Calculated properties

- Cu<sub>5</sub>MgGe<sub>2</sub> [P4/mmm]: r2SCAN meta-GGA 400–700 nm absorption cross section per volume of a sphere in water in the small-particle limit 12 μm²/μm³, 700–1350 nm absorption cross section per volume of a sphere in water in the small-particle limit 5.8 μm²/μm³
- NpNa<sub>2</sub>F<sub>6</sub> [C2]: r²SCAN shifted to the HSE06 gap index of refraction at 589 nm along a principal axis tilted 21° from b 1.54, index of refraction at 589 nm along a principal axis tilted 41° from a 1.54, refractive index n<sub>c</sub> at 589 nm 1.56
- La2MgGa7 [P-4m2]: r2SCAN meta-GGA imaginary part of the interband dielectric function at 0.5 eV 83, imaginary part of the interband dielectric function at 0.75 eV 50, imaginary part of the interband dielectric function at 1 eV 37, imaginary part of the interband dielectric function at 1.25 eV 34, imaginary part of the interband dielectric function at 1.5 eV 30, imaginary part of the interband dielectric function at 2 eV 28
- Cu<sub>2</sub>CsSe<sub>2</sub> [I4/mmm]: r2SCAN meta-GGA 400–700 nm absorption cross section per volume of a sphere in water in the small-particle limit 5.9 μm²/μm³, 700–1350 nm absorption cross section per volume of a sphere in water in the small-particle limit 14 μm²/μm³
- Ca2Cu4InSn3 [P-4m2]: r2SCAN meta-GGA imaginary part of the interband dielectric function at 0.5 eV 50, imaginary part of the interband dielectric function at 0.75 eV 31, imaginary part of the interband dielectric function at 1 eV 17, imaginary part of the interband dielectric function at 1.25 eV 15, imaginary part of the interband dielectric function at 1.5 eV 14, imaginary part of the interband dielectric function at 2 eV 14
- La<sub>4</sub>Sb<sub>2</sub>PSe [P2/m], Sb-121 Moessbauer spectrometry: r²SCAN+rVV10 average isomer shift relative to InSb 1.09 mm/s
- BiK<sub>2</sub>Rb [Fm-3m]: r²SCAN+rVV10 shifted to the HSE06 gap direct absorption coefficient at 589 nm 11 per μm, maximum theoretical PV efficiency for a 0.5-micrometer-thick absorber (direct absorption only) 25.8 %
- SrMg2PtZn [I4mm]: r2SCAN meta-GGA DOS at the Fermi level 0.44 per eV per atom